Calculated properties

LAK run on LiSe₈ in Cm (remark: doubtful: it includes the strain energy of another functional's geometry) finished: ΔE_f = 0.00 eV/atom
DFT (PBEsol) run on FeRhPdMn in I-4m2, at 9 GPa finished: length of lattice vector a = 3.791 angstrom, cell length c = 7.017 angstrom, ρ_calc = 10.54 g/cc, average nearest-neighbor distance = 2.583 angstrom, minimum first-shell distance around Pd = 2.583 angstrom, longest Pd–neighbour distance in the first coordination sphere = 2.681 angstrom
r2SCAN+SOC run on uranium dialuminide in Fd-3m, +2.4% uniaxial strain along [001], other dimensions held finished: density of electronic states g(E) within roughly 0.2 eV on either side of the Fermi level = 1.310 states/eV per atom, maximum local spin moment = 2.354 Bohr magnetons, magnitude of the largest atomic orbital magnetic moment = 1.835 Bohr magnetons
HSE06 hybrid DFT run on Nb2BiO6 in C2/m (remark: doubtful: it includes the strain energy of another functional's geometry) finished: ΔE_f = -2.23 eV/atom
DFT-LDA run on NbMo₃Se₆Te₂ in P3m1, +1.6% biaxial strain in the (0001) plane (remark: doubtful: the average over energy may be far from the value at the Fermi level itself, and can even change the other way) finished: density of electronic states g(E) within roughly 0.4 eV on either side of the Fermi level = 0.245 states/eV per atom
HSE06 hybrid DFT run on NbW₂ in Fd-3m finished: density of electronic states g(E) within roughly 0.2 eV on either side of the Fermi level = 0.637 states/eV per atom
optB88-vdW run on Sr2CuP2O8 in C2/m (remark: doubtful: a missing or small moment may come from starting with too little spin, or none) finished: magnetic moment = 0.00 μB per atom
SevenNet-l3i5 (machine-learned potential) run on Ir2PtAl3 in P4/mmm finished: G_VRH = 48.22 GPa, Hill-averaged Young's modulus = 134.8 GPa, elastic stiffness coefficient c11 = 289.8 GPa, elastic stiffness coefficient c12 = 194.4 GPa, elastic stiffness coefficient c13 = 192.5 GPa, elastic stiffness coefficient c33 = 253.5 GPa
DFT (PBEsol) run on Mg₆Pd₂AlGa in Pmm2, +0.5% uniaxial strain along [010] finished: computed E_gap = 0.00 eV
r2SCAN meta-GGA run on Tl₂CuCl₂Br₂ in I4/mmm, +1% biaxial strain in the (110) plane finished: V/N = 27.8 Å³ per atom
SCAN+rVV10 run on Co₂BC₃ in Fmmm (remark: doubtful: it includes the strain energy of another functional's geometry) finished: ΔE_f = 0.28 eV/atom
r2SCAN meta-GGA run on Rb₂CuVCl₆ in P-3m1 finished: ρ_calc = 3.292 g/cc, average nearest-neighbor distance = 2.640 angstrom, length of lattice vector a = 7.046 angstrom, cell length c = 5.843 angstrom, avg. NN distance at the V site (6 neighbors) = 2.407 angstrom
DFT (PBEsol) run on FeCo₄Si in C2/m finished: avg. NN distance at the Si site (14 neighbors) = 2.532 angstrom
DFT-LDA run on CdZn₅STe₃Se₂ in Pm, on the lattice of MgZn5STe3Se2 finished: computed E_gap = 0.72 eV
MS-B86bl run on Ti₄O₅ in I4/m finished: density of electronic states g(E) within roughly 0.2 eV on either side of the Fermi level = 0.433 states/eV per atom
PET-OMat-S (machine-learned potential) run on SrPb₅Te₆ in C2/m finished: ΔE_f = -0.63 eV/atom